AgIn4GaSe8 (P-42m, no. 111) | r²SCAN+rVV10 | zz component of the Ga electric-field-gradient tensor in its principal axis system: 1.72 ×10²¹ V/m² | EFG asymmetry (Ga): 0.00 | Ga NQCC (absolute value): 7.10 MHz | maximum gallium nuclear quadrupole resonance (NQR) frequency: 3.55 MHz
Zr3C2O (C2/m, no. 12) | r²SCAN | zz component of the O electric-field-gradient tensor in its principal axis system: -0.55 ×10²¹ V/m² | EFG asymmetry (O): 0.33 | O NQCC (absolute value): 0.343 MHz | maximum oxygen nuclear quadrupole resonance (NQR) frequency: 0.101 MHz
Sr4NiZn3 (Pmm2, no. 25) | r²SCAN | zz component of the Ni electric-field-gradient tensor in its principal axis system: 1.71 ×10²¹ V/m² | EFG asymmetry (Ni): 0.06 | Ni NQCC (absolute value): 6.69 MHz | maximum nickel nuclear quadrupole resonance (NQR) frequency: 3.35 MHz
cesium tetrachlorocuprate (Pnma, no. 62) | r²SCAN+U+rVV10 | zz component of the Cu electric-field-gradient tensor in its principal axis system: -17.0 ×10²¹ V/m² | EFG asymmetry (Cu): 0.10 | Cu NQCC (absolute value): 90.6 MHz | maximum copper nuclear quadrupole resonance (NQR) frequency: 45.4 MHz
Y2CrO6 (I-42m, no. 121) | r²SCAN | zz component of the Y electric-field-gradient tensor in its principal axis system: -10.6 ×10²¹ V/m² | EFG asymmetry (Y): 0.18 | zz component of the Cr electric-field-gradient tensor in its principal axis system: -1.44 ×10²¹ V/m² | EFG asymmetry (Cr): 0.00 | Cr NQCC (absolute value): 5.24 MHz | maximum chromium nuclear quadrupole resonance (NQR) frequency: 2.62 MHz
SrNF (C2/m, no. 12) | r²SCAN | zz component of the Sr electric-field-gradient tensor in its principal axis system: -3.89 ×10²¹ V/m² | EFG asymmetry (Sr): 0.54 | Sr NQCC (absolute value): 28.7 MHz | maximum strontium nuclear quadrupole resonance (NQR) frequency: 4.66 MHz | zz component of the N electric-field-gradient tensor in its principal axis system: 0.29 ×10²¹ V/m² | EFG asymmetry (N): 0.67
Ag2Mn3Br8 (R-3m, no. 166) | r²SCAN+U+rVV10 | zz component of the Ag electric-field-gradient tensor in its principal axis system: -3.13 ×10²¹ V/m² | EFG asymmetry (Ag): 0.00 | zz component of the Mn electric-field-gradient tensor in its principal axis system: 0.183 ×10²¹ V/m² | EFG asymmetry (Mn): 0.80 | Mn NQCC (absolute value): 1.46 MHz | maximum manganese nuclear quadrupole resonance (NQR) frequency: 0.400 MHz
TlCuZrTe2S (Cmcm, no. 63) | r²SCAN+rVV10 | zz component of the Tl electric-field-gradient tensor in its principal axis system: -10.5 ×10²¹ V/m² | EFG asymmetry (Tl): 0.29 | zz component of the Cu electric-field-gradient tensor in its principal axis system: 3.02 ×10²¹ V/m² | EFG asymmetry (Cu): 0.81 | Cu NQCC (absolute value): 16.1 MHz | maximum copper nuclear quadrupole resonance (NQR) frequency: 8.86 MHz
LuMnSi (Pnma, no. 62) | r²SCAN | zz component of the Lu electric-field-gradient tensor in its principal axis system: -3.93 ×10²¹ V/m² | EFG asymmetry (Lu): 0.63 | Lu NQCC (absolute value): 331 MHz | maximum lutetium nuclear quadrupole resonance (NQR) frequency: 68.0 MHz | zz component of the Mn electric-field-gradient tensor in its principal axis system: 2.24 ×10²¹ V/m² | EFG asymmetry (Mn): 0.69
GdTi6Sn4 (R-3m, no. 166) | r²SCAN | zz component of the Gd electric-field-gradient tensor in its principal axis system: -7.09 ×10²¹ V/m² | EFG asymmetry (Gd): 0.00 | Gd NQCC (absolute value): 218 MHz | maximum gadolinium nuclear quadrupole resonance (NQR) frequency: 109 MHz | zz component of the Ti electric-field-gradient tensor in its principal axis system: -3.03 ×10²¹ V/m² | EFG asymmetry (Ti): 0.12
Rb2Ni3S4 (Fmmm, no. 69) | r²SCAN | zz component of the Rb electric-field-gradient tensor in its principal axis system: -3.25 ×10²¹ V/m² | EFG asymmetry (Rb): 0.15 | Rb NQCC (absolute value): 10.5 MHz | maximum rubidium nuclear quadrupole resonance (NQR) frequency: 5.26 MHz | zz component of the S electric-field-gradient tensor in its principal axis system: -2.12 ×10²¹ V/m² | EFG asymmetry (S): 0.23
FeOCl-type zirconium nitride iodide | r²SCAN+rVV10 | zz component of the Zr electric-field-gradient tensor in its principal axis system: 11.0 ×10²¹ V/m² | EFG asymmetry (Zr): 0.35 | Zr NQCC (absolute value): 46.7 MHz | maximum zirconium nuclear quadrupole resonance (NQR) frequency: 13.7 MHz | zz component of the N electric-field-gradient tensor in its principal axis system: 0.55 ×10²¹ V/m² | EFG asymmetry (N): 0.85